Simulation summary

| compound | symmetry | method | formation energy [eV/atom] |
|---|---|---|---|
| SmSI | R-3m | r2SCAN+rVV10 | -2.09 |
| Ba2B3S6Br | P-6 | HSE06 | -1.23 |
| MgSiH6 | R-3 | PBEsol | -0.01 |
| Ca6N3H2I | P-3m1 | r2SCAN+rVV10 | -1.11 |